DFT results

DFT (r2SCAN) gives Nb<sub>2</sub>GaC MAX phase (spin-orbit: if heavy) a phonon-limited resistivity at 300 K along the most conductive direction (r2SCAN, with any spin-orbit correction) of 18.55 μΩ cm, a r2SCAN electrical resistivity anisotropy ratio (max/min, including any SOC correction) of 2.77, a r2SCAN Ziman electron-phonon resistivity at 77 K, SOC-corrected where applicable of 2.91 μΩ cm, a relative increase in electron-phonon resistivity with temperature at 300 K in r²SCAN (spin-orbit correction included, if any) of 0.400 % per K, an electron transport relaxation time τ<sub>tr</sub> at 300 K (Drude model, r2SCAN, incl. any SOC correction) of 9.9 fs and a r2SCAN plasma energy including any spin-orbit correction of 4.58 eV.

DFT (r2SCAN) predicts that tetragonal Li<sub>2</sub>PdSi (P4<sub>2</sub>/mmc, #131) has a phonon-limited resistivity at 300 K along the most conductive direction (r2SCAN, with any spin-orbit correction) of 11.87 μΩ cm.

DFT (r2SCAN) predicts that cubic MgZr<sub>3</sub>C (Pm-3m, #221) (spin-orbit: if heavy) has a phonon-limited resistivity at 300 K along the most conductive direction (r2SCAN, with any spin-orbit correction) of 33.01 μΩ cm, a r2SCAN electrical resistivity anisotropy ratio (max/min, including any SOC correction) of 1.00, a r2SCAN Ziman electron-phonon resistivity at 77 K, SOC-corrected where applicable of 4.95 μΩ cm, a relative increase in electron-phonon resistivity with temperature at 300 K in r²SCAN (spin-orbit correction included, if any) of 0.378 % per K, an electron transport relaxation time τ<sub>tr</sub> at 300 K (Drude model, r2SCAN, incl. any SOC correction) of 10.7 fs and a r2SCAN plasma frequency of 3.73 eV.

DFT (r2SCAN) predicts that ScRh2In (P63/mmc) has a phonon-limited resistivity at 300 K along the most conductive direction (r2SCAN, with any spin-orbit correction) of 55.80 μΩ cm.